According to r2SCAN+U, BiCr2SbO8 (Cmmm) has a conduction-band effective mass of 0.68 m_0.
At the DFT (r2SCAN) level, Ag2BiO3 (Pnn2) shows a conduction-band effective mass of 3.00 m_0.
According to r2SCAN+U+rVV10, LiMnInCl4 (P21/m) has a conduction-band effective mass of 1.90 m_0.
According to r2SCAN+U+rVV10, C6H20CuNiO16 (P-1) has a conduction-band effective mass of 45.00 m_0.